Calculated properties

With PET-MAD-S 1.6 (machine-learned potential), we obtain for Ga4AlN4Sb [No. 44] a volume of 13.4 Å³ per atom.

With rSCAN, we obtain for ZrTi2VGe2 [No. 99] a density of states within about 0.2 eV of the Fermi level of 0.878 states/eV per atom.

With HSE06, we obtain for Ti5Cu [Cmmm] (on the lattice of V5Cu) a density of states within about 0.2 eV of the Fermi level of 0.854 states/eV per atom.

Calculations on CuSnS3 [No. 148] with r2SCAN+D3(BJ) yield a lowest optical phonon at the zone centre (negative if imaginary) of 66.17 cm⁻¹.

With r2SCAN+rVV10, we obtain for Sc2MnCo2Sn [P-3m1] a density of states within about 0.2 eV of the Fermi level of 0.292 states/eV per atom, a spin polarisation near the Fermi level of 44.77 % and a largest spin moment on one atom of 3.681 μB.

Calculations on Al2PAs [R-3m] with r²SCAN (remark: doubtful) yield a mean lattice thermal conductivity at 300 K of 43.94 W/(m K), a lattice thermal conductivity along the c axis at 300 K of 26.73 W/(m K) and a mean lattice thermal conductivity at 300 K with a single isotope of each element of 43.94 W/(m K).

Calculations on WMn2Ga [No. 225] with r2SCAN+rVV10 yield a magnetic moment of 1.31 μB per atom.

With PBEsol, we obtain for Cs2SiGeH6 [Pm] (on the lattice of Rb2SiGeH6) a computed smallest direct gap of 1.875 eV.

Calculations on MgTaRh2 [No. 225] with r2SCAN+rVV10 (remark: doubtful: it includes the strain energy of another functional's geometry) yield a formation energy of -0.59 eV per atom.

Calculations on CuBTeSe [No. 9] with AFQMC yield a cohesive energy of 3.728 eV/atom.

With r²SCAN, we obtain for Ir2B3 [No. 194] a volume of 10.2 Å³ per atom.

Calculations on Nb3TiC4 [No. 65] with MACE-MPA-0 (machine-learned potential) yield a formation energy of -0.65 eV per atom.

With r²SCAN, we obtain for TiNb2Mn3 [No. 123] (-0.5% strain applied along the [100] axis) a lowest optical phonon at the zone centre (negative if imaginary) of 102.7 cm⁻¹.

Calculations on Mg2AgAlSe4 [No. 121] (+2.4% (001) biaxial strain) with r²SCAN yield an energy relative to the unstrained cell of 4.196 meV/atom and a mean in-plane stress, positive in tension of 1.072 GPa.

With PET-OMat-S (machine-learned potential), we obtain for In2GaP2As [Cm] a formation energy of -0.27 eV per atom.

Calculations on Cu2ZnGeTeSe3 [No. 1] with PBEsol yield a highest zone-centre vibration of the computed cell of 244.4 cm⁻¹ and an energy of mixing from Cu2ZnGeTe4 and Cu2ZnGeSe4 in the I-4 structure of 11.11 meV/atom.